ordered Hf0.5Zr0.5STe, neutral vacancy on the tellurium sublattice (next to 2 Hf and 1 Zr) in a sheet, 36-site supercell by hybrid DFT (HSE06) (remark: doubtful: the run may have ended in a false, metastable or unconverged electronic or spin state) -> computed gap between filled and empty levels 0.000 eV
CuGe2As3 in #9, aluminum incorporated on the germanium sublattice (site 1 of 2), 1 of 12 replaced by hybrid DFT (HSE06) -> computed gap between filled and empty levels 0.000 eV
ordered In0.875Al0.125P0.5As0.5 in #8 by vdW-DF3-opt1 -> computed gap between filled and empty levels 0.024 eV
ZnC4H2O4 in #15, phosphorus incorporated on the carbon sublattice (next to 1 H), 6.25% P doping by GW (G0W0 from r²SCAN) -> computed gap between filled and empty levels 3.663 eV
SnAg2MgTe4 in #82 by BLYP -> computed gap between filled and empty levels 0.278 eV
HgAlSCl in P3m1, Au substituting for Hg, 1 in 9 by DFT (LDA) -> computed gap between filled and empty levels 0.000 eV
chalcopyrite-type CuPN2, rhodium incorporated on the phosphorus sublattice, 25% Rh doping by DSH -> computed gap between filled and empty levels 1.601 eV
Zn2CsBO3Cl2 in #155, nitrogen incorporated on the oxygen sublattice, 1 of 12 replaced by hybrid DFT (HSE06) -> computed gap between filled and empty levels 3.088 eV, net spin moment of the cell 1 μB, largest spin moment on one atom 0.513 μB
ZrTe3, neutral Zr vacancy in a sheet, 32-atom cell by DFT (LDA) -> computed gap between filled and empty levels 0.000 eV
ordered HfSe1.2Te0.8, two-dimensional structure by DFT (LDA) -> computed gap between filled and empty levels 0.000 eV
Zr9Si15Ge2C22 in #8, far configuration by DFT (r2SCAN) -> computed gap between filled and empty levels 0.000 eV
Bi2SnMg in #122, lead incorporated on the tin sublattice, 25% Pb doping by TASK -> computed gap between filled and empty levels 0.000 eV